DFT results

crystal & system & method & remark & result \\
\hline
a-In-Zn-O (cation ratio In:Zn = 5:1) & Zn atom (neighbours O at 1.97, 1.97 and 2.03 Å; H at 1.65 Å; nearest metal In at 2.93 Å; 1.65 Å from the defect) at interstitial H (charge -1; as H on metal; nearest metals Zn at 1.6 Å, In at 1.9 Å, In at 2.9 Å, Zn at 3.1 Å and In at 3.5 Å) & HSE06 ΔSCF on r2SCAN geometries & not checked against measurements; a learned potential made the glass; usually not the lowest form at this charge; without the cell's charged background, about 0.2 eV higher per unit of positive charge & Zn 2p core-level binding energy shift relative to the Zn average in the defect-free film 0.06 eV \\
the reactant complex of the gas-phase abstraction AlCl3 + SiCl3 → AlCl2 + SiCl4 & doublet & PW6B95-D3(BJ)//ωB97X-D3(BJ) & not checked against measurements & enthalpy change from the free reactants at 298 K -44.0 kJ mol⁻¹ \\
low quartz (silica) & tin–copper complex (Sn$_{Si}$–Cu$_{i}$), charge +1, atom: Sn with 4 O at 1.89 to 1.99 Å, part of the defect & r2SCAN ΔSCF & such values missed their lab check, which had only other elements & Sn 3d core-level shift with respect to Sn_Si in the 0 charge state 1.09 eV; initial-state term of ΔE$_B$(Sn 3d) (reference: Sn on the Si site, defect charge 0) 1.23 eV; final-state component of the Sn 3d CLS (vs. Sn_Si with q = 0) -0.14 eV \\
gaseous aminotrimethylsilane (SiMe3(NH2)) & N atom (bonded to 2 H and Si), isolated, in vacuum & r2SCAN on r2SCAN+rVV10 geometries & - & Q$_{Bader}$ of N (ground state) -1.60 e; final-state Bader charge of N, including the core-hole charge -1.40 e \\
aqueous species Fe(CN)$_6$³⁻ & octahedral, doublet, ligand bound by 6 C; ligand, in any protonation state: cyanide & ωB97M-V/SMD//B3LYP-D4 with no outer waters & a species' energy may be somewhat high, as it was relaxed in another filling of its open shell & intrinsic atomic orbital partial charge on iron 0.92 e; average charge of one CN ligand from intrinsic atomic orbital analysis -0.65 e; Fe spin population 1.08 \\
pristine RuAl(110) & C atom (in C6H15NSi; bonded to 3 H and C; one of 4 alike) of reacted SiH3(NiPr2) (split into C6H15NSi (on Al and Ru) and 2 × H (on Ru)), 1.00 nm⁻² coverage & r2SCAN ΔSCF on r2SCAN+rVV10 geometries & not checked against measurements; other products may be lower; the hole is probably overscreened in this small cell; a charge-transfer final state, so the main line may lie higher & binding-energy shift ΔE$_B$ of the C 1s level from that of C bound to 3 H and one C in gaseous SiH$_3$(NiPr$_2$) after addition of the adsorbate-free surface's work function φ -0.45 eV; C 1s binding-energy shift due to final-state screening (relative to C with bonds to 3 H and C in SiH$_3$(NiPr$_2$) vapour, after adding the adsorbate-free surface's work function) -1.53 eV \\
SiH3(NMe2) adsorbed on bare amorphous InGaZnO4 & coverage 0.86 per nm², reacted: split into SiC2H8N (on O and Zn) and H (on Ga), 1 Si-H bond opened & HSE06-D3//r2SCAN+rVV10 & not checked against measurements; one small patch, and a learned potential made the glass; other products may be lower & energy of reactive adsorption from the gas phase, negative for exothermic adsorption -3.18 eV \\
gas-phase electron-impact dissociative ionization e + AlH$_3$(OH$_2$) → AlH$_2$(OH$_2$)⁺ + H + 2e & - & CCSD(T)//ωB97X-D3(BJ) & not checked against measurements & thermodynamic threshold (T = 0 K) 9.31 eV \\
N-for-O substitution in amorphous In-Ga oxide with 3 In to every 1 Ga & O site, d(O–In) = 2.13, 2.21, 2.31, 2.64 Å in the pristine structure & HSE06 & a learned potential made the glass; not checked against measurements, and a related check on crystals missed; the RPA puts such levels lower in energy; one site in one model & (+1/−1) CTL below the CBM 0.49 eV \\
a-In-Zn-O (cation ratio In:Zn = 1:3) & O atom (neighbours Zn at 2.00 Å (which has 4 O), Zn at 2.01 Å (5 O), In at 2.17 Å (5 O), Zn at 2.20 Å (5 O)), defect-free, melt-quenched sample 2, broadened by 1 eV, energy scale aligned to the experimental peak of ZnO & r2SCAN with half a core hole & such values missed their lab check; a learned potential made the glass & rising-edge energy at 0.25 Mb in the O K-edge absorption spectrum 531.24 eV; absorption-weighted mean photon energy ⟨E⟩ at the O K edge from 528 to 548 eV 538.29 eV; oxygen K-edge absorption peak energy (1st of 3 peaks) 533.8 eV; absorption peak position E$_{peak}$ at the O K edge (peak 2 of 3) 536.5 eV; hν at O K-edge XAS peak 3 of 3 546.8 eV \\
gas-phase reaction Pd(acac)2 + H2O → Pd(OH)(acac) + Hacac & acac: acetylacetonato & PBE0-D3(BJ) & not checked against measurements & ΔrH(298 K) 170.7 kJ mol⁻¹; ΔS of reaction at T = 298 K and p = 1 bar 74 J/(mol K) \\
CH$_3$CH adsorbed on Al-terminated theta-CuAl$_2$(001) & - & r2SCAN+rVV10//rev-vdW-DF2 & the same calculation in rev-vdW-DF2 missed its lab check & formation energy referenced to gas-phase CH$_4$ and H$_2$ 1.06 eV \\